* Ga4VO8 (C2/m), Si substituting for Ga (4-fold site), 1 in 8: DFT-PBEsol substitution energy -1.92 eV
* ScSb₃S₆ (No. 11), P on the S site (P_{S}) (site 4 of 6), substituted fraction x = 1/24: rVV10 substitution energy 2.08 eV
* MgLa2GeO6 (R-3), H substituting for O, 1 in 18: MACE-MPA-0 (machine-learned potential) substitution energy 5.04 eV
* WHfSi (No. 62), Li on the W site (Li_{W}), substituted fraction x = 1/8: hybrid DFT (HSE06) substitution energy 0.87 eV
* NbHfN₂ (No. 187), Bi on the Nb site (Bi_{Nb}) (site 1 of 2), substituted fraction x = 1/12: DFT (r2SCAN) substitution energy 6.63 eV
* magnesium tetraboride (No. 62), Fe on the B site (Fe_{B}) (6-fold site), substituted fraction x = 1/32: DFT (r2SCAN) substitution energy 3.25 eV
* Au₅Sr₄Ge₃ (No. 8), Zn on the Au site (Zn_{Au}) (site 4 of 5), substituted fraction x = 1/15: DFT-PBEsol substitution energy 0.47 eV
* Ag2Te2Se (P-1), Cl substituting for Te, 1 in 14: MS-B86bl (remark: doubtful: it includes the strain energy of another functional's geometry) substitution energy -0.59 eV
* Nb₂Hf₂S₅Te₃ (No. 6), As on the Te site (As_{Te}) (site 3 of 3), substituted fraction x = 1/6: PET-OMAD-S (machine-learned potential) (remark: doubtful: it includes the strain energy of another functional's geometry) substitution energy 0.61 eV
* NaCl-type tin(II) selenide, Cr on the Sn site (Cr_{Sn}), substituted fraction x = 1/16: DFT (r2SCAN) substitution energy 0.16 eV
* Y2V2O7 (Fd-3m), Ru substituting for V, 1 in 8: DFT (r2SCAN) substitution energy 4.48 eV
* Cu2HgSiS4 (Pmn21), Te substituting for Si, 1 in 4: hybrid DFT (HSE06) substitution energy 3.99 eV